Simulation summary

Calculations on a substitutional Nb impurity at the Ti site (Nb_Ti) in hexagonal BaTiO3 (2a position (0, 0, 0), optimal growth conditions for forming this defect) with r2SCAN with HSE06 band edges (remark: further charges may be stable; The perfect crystal gains by a distortion that a defect or a carrier set off in another calculation, so it is probably unstable at 0 K, and these numbers are for the undistorted form) yield a formation energy (EF = Eg/2) of -1.32 eV. With r²SCAN, we obtain for Ta2Ru in I4/mmm a Ranganathan–Ostoja-Starzewski anisotropy index of 0.48. Calculations on RuPtAg in P4/nmm with r²SCAN yield an absolute value of eQV_zz/h at the ruthenium nucleus of 7.01 MHz, a highest nuclear quadrupole resonance frequency of ruthenium of 2.10 MHz, a Vzz(Pt) of 10.1 ×10²¹ V/m² and a η of the EFG at Pt of 0.00. With r²SCAN, we obtain for Mg on Al's site next to N on O's site in rhombohedral LaAlO3 in R-3c a lowest energy found at a separation of 4.14 Å relative to the nearest-neighbor pair (charge state -2) of -0.35 eV, a lowest energy found at a separation of 4.34 Å relative to the nearest-neighbor pair (charge state -2) of -0.33 eV and a lowest energy found at a separation of 4.35 Å relative to the nearest-neighbor pair (charge state -2) of -0.33 eV. With r²SCAN, we obtain for SrNiN in P4/mmm a number of 3d electrons per nickel atom in filled states of 8.6, a nickel 3d band centre (filled states only, Fermi level at zero) of -2.17 eV, a number of 2p electrons per nitrogen atom in filled states of 4.5 and a nitrogen 2p band centre (filled states only, Fermi level at zero) of -3.86 eV. Calculations on a substitutional Al impurity at the Ge site (Al_Ge) in Ca4GeN4 in P21/c (at the chemical potential limit most favorable to the defect) with r2SCAN with HSE06 band edges yield a ΔEf(q = 0) with the Fermi energy at the VBM of 1.15 eV. With r2SCAN with HSE06 band edges, we obtain for interstitial Pb (Pb_i) in PbTi3O7 in P21/m (remark: further charges may be stable) a transition level ε(2+/4+) measured from the VBM of 1.08 eV and a transition level ε(2+/4+) measured down from the CBM of 2.23 eV. Calculations on Mg3ZnO4 in Cm with r²SCAN yield a Mg rms displacement from equilibrium along a, ⟨u_a²⟩^(1/2), at 298 K of 0.080 Å, an rms displacement of Mg along the b axis at 298 K of 0.074 Å, a square root of the c-axis mean-square displacement (MSD) of Mg at 298 K of 0.075 Å, a Zn rms displacement from equilibrium along a, ⟨u_a²⟩^(1/2), at 298 K of 0.081 Å, an rms displacement of Zn along the b axis at 298 K of 0.081 Å and a square root of the c-axis mean-square displacement (MSD) of Zn at 298 K of 0.079 Å. Calculations on Sr4GeSb in C2/c with r²SCAN yield a Vzz(Ge) of 12.8 ×10²¹ V/m², a η of the EFG at Ge of 0.31, an absolute value of eQV_zz/h at the germanium nucleus of 60.6 MHz, a highest nuclear quadrupole resonance frequency of germanium of 10.0 MHz, a Vzz(Sb) of 6.65 ×10²¹ V/m² and a η of the EFG at Sb of 0.88. With r²SCAN, we obtain for Pd3Au3Al2 in P-62m a Vzz(Au) of -8.52 ×10²¹ V/m² and a η of the EFG at Au of 0.36. Calculations on K2CeMgTe4 in P2/m with r2SCAN+rVV10 yield a convex hull distance ΔE_hull of 64 meV/atom. Calculations on Cu2ZnSiSe2S2 in Fmm2 with r²SCAN yield a S rms displacement from equilibrium along a, ⟨u_a²⟩^(1/2), at 298 K of 0.087 Å, an rms displacement of S along the b axis at 298 K of 0.094 Å and a square root of the c-axis mean-square displacement (MSD) of S at 298 K of 0.090 Å. With r2SCAN + SOC, we obtain for Mn2FeNi in P4mm an orbital moment of Fe for c-axis magnetisation of 0.046 μ_B and a μ_orb of Fe (spins ∥ a) of 0.048 μ_B. Calculations on Mo2Si4O7(PO4)4 in P-1 (at 300 K) with r2SCAN+U yield a median relaxation time of heat-carrying phonons along the lowest-κ direction of 1.2 ps. With r²SCAN, we obtain for TaNbNiPt in P4mm a Vzz(Pt) of -17.7 ×10²¹ V/m² and a η of the EFG at Pt of 0.00. Measurements on MgTiO3 (R-3) find a band gap of 3.7 eV (geikielite). Calculations on ilmenite MgTiO3 (geometry optimized with r2SCAN) with evGW0 yield a calculated bandgap of 6.26 eV. With r2SCAN+rVV10, we obtain for Na2MgPaSe4 in P2/m a cohesion energy of 4.25 eV/atom and a ρ of 5.20 g/cc. With HSE06, we obtain for Hf on Al's site next to a vacancy of O in theta-Al2O3 in C2/m (remark: Hf_Al–v_O(+2) is lower with its parts further apart) a metastable transition level ε(+/2+) measured from the VBM of 2.41 eV and a metastable transition level ε(+/2+) measured down from the CBM of 4.17 eV. With G0W0 from r2SCAN, plus r2SCAN's shift by spin-orbit coupling, we obtain for Ag2MoI4O14 in C2/c (geometry optimized with r2SCAN) a calculated lowest direct bandgap of 4.05 eV. Calculations on p-type conduction in Li2Ti6O13 in C2/m with HSE06 + SOC (remark: The holes are so heavy that they may hop rather than move in bands, which the calculation assumes) yield a maximum power factor divided by relaxation time at 600 K of 12 ×10¹⁰ W/(m K² s) and a maximum power factor divided by relaxation time at 900 K of 14 ×10¹⁰ W/(m K² s). With r²SCAN, we obtain for 193Ir Mössbauer spectroscopy of Hf2ZrIrAu2Al3 in Amm2 a Mössbauer quadrupole splitting of iridium of -2.08 mm/s, a Vzz(Ir) of -13.5 ×10²¹ V/m² and a η of the EFG at Ir of 0.06. Calculations on CaCuScTe3 in P21/m with HSE06 + SOC yield a S (undoped, τ ∝ 1/DOS, 300 K) of 379 uV/K and a S (undoped, τ ∝ 1/DOS, 600 K) of -5 uV/K. With r²SCAN, we obtain for CrAs2F in P-1 a density of states at the Fermi energy of 0.20 per eV per atom. With r2SCAN + SOC, we obtain for Na2TlMnF8 in C2/m a Mn orbital moment for magnetization along [1 0 −0.70] of -0.023 μ_B and a Mn orbital moment for magnetization along [0.64 0 1] of -0.012 μ_B. With r2SCAN + SOC, we obtain for p-type conduction in CdGa4As4Se in R3m (remark: The undoped crystal's own electrons and holes change the coefficient by 10 μV/K or more up to 10¹⁸ per cm³ at 900 K, and the second set's often at heavier doping and lower temperature too. Those values hang on the gap, and on giving electrons and holes the same relaxation time. r2SCAN usually makes a gap too narrow. HSE06 gives these bands a gap of 1.04 eV) a maximum power factor divided by relaxation time at room temperature of 5.3 ×10¹⁰ W/(m K² s), a maximum power factor divided by relaxation time at 600 K of 19 ×10¹⁰ W/(m K² s) and a maximum power factor divided by relaxation time at 900 K of 37 ×10¹⁰ W/(m K² s). With r²SCAN, we obtain for Ba2CaWN4 in Fddd a polaron mass for holes of 3.0 m_0. Calculations on Y3Cu3Al in C2/m with r²SCAN yield a Fermi-level density of states of 0.74 per eV per atom and an unenhanced Sommerfeld coefficient γ of 12.25 mJ/(mol K²). Calculations on a CuAu(101) coating on LiCl(001) (rock salt structure) with r2SCAN+rVV10 yield an interface spacing of 2.99 Å. With HSE06 + SOC, we obtain for Se2S in P21 an intrinsic carrier concentration ni at T = 900 K of 3.6e+14 cm⁻³. In experiments on Yb3Ga5O12 (Ia-3d), the thermal conductivity is 6.5 W/(m K) (garnet, single crystal, 300 K). With r²SCAN, we obtain for Yb3Ga5O12 garnet (at T = 300 K) a lattice component of thermal conductivity (κl) of 6.8 W m-1 K-1, a lattice thermal conductivity κL for 100 nm grains of 3.3 W m-1 K-1, a phonon thermal diffusivity Dph of 2.4 mm²/s and a wave-like tunneling share of κL in percent of 15. Calculations on interstitial Nb in InNbO4 in P2/c with r2SCAN with HSE06 band edges yield a transition level ε(4+/5+) measured from the VBM of 2.88 eV, a transition level ε(4+/5+) measured down from the CBM of 1.92 eV, a transition level ε(3+/4+) measured from the VBM of 3.12 eV, a transition level ε(3+/4+) measured down from the CBM of 1.69 eV, a transition level ε(2+/3+) measured from the VBM of 3.18 eV and a transition level ε(2+/3+) measured down from the CBM of 1.63 eV. Calculations on Mn4AuGaN2 in P-6m2 with r²SCAN yield a η of the EFG at N of 0.47.